{"formula": "tetragonal Ba2Pb2As2O", "sg": "I4/mmm", "case": "on the lattice of Ba2Ca2As2O", "xc": "LAK", "N(E) within ~0.2 eV of EF [states/eV per atom]": 0.081}
{"formula": "orthorhombic Rh2Ni3", "sg": "Immm", "case": "-1.5% biaxial strain in the (100) plane", "xc": "DFT (LDA)", "theoretical band-gap energy [eV]": 0.00}
{"formula": "hexagonal HfCoP", "sg": "P-62m", "xc": "WC", "N(E) within ~0.2 eV of EF [states/eV per atom]": 0.588}
{"formula": "cubic Zr3TiO8", "sg": "P-43m", "xc": "rigid-ion Morse (force field)", "atomic volume [A^3/atom]": 11.1}